DFT results

crystal  space group  case  theory  result
NbTa3Li4O12  R3, no. 146  -  r²SCAN  ρ 6.75 g cm⁻³; E_hull (compound itself excluded from the hull) 1 meV/atom; energy of cohesion 6.44 eV per atom
CaTlF3  R3m, no. 160  -  r²SCAN  ΔE_f -3.26 eV per atom
α-CoNaPO4  -  -  HSE  calculated energy gap 4.93 eV
AlTc2Ti3  P-3m1, no. 164  -  r²SCAN  ΔE_f -0.60 eV per atom
Pt2MgTb2  P4/mbm, no. 127  -  r²SCAN  shear modulus 30 GPa; Young's modulus E 81 GPa
SnRu(100) slab  Pm-3m, no. 221  -  r²SCAN  surface energy γ 1.34 J m⁻²
BiZnBaAs  I4/mmm, no. 139  temperature: 1200  PET-MAD  thermal expansion anisotropy (α_max − α_min along the cell axes) from 300 K to 1200 K in MD with a universal potential 11.2 ppm/°C
Sn2ZrS4  Pbam, no. 55  -  r²SCAN+rVV10  shear modulus 16 GPa; Young's modulus E 38 GPa